DFT results

- Cs2HfF6 (caesium hexafluorohafnate) (#164): DFT-HSE06 calculated bandgap 9.68 eV
- K5BiO5 (#8): DFT-HSE06 calculated bandgap 2.56 eV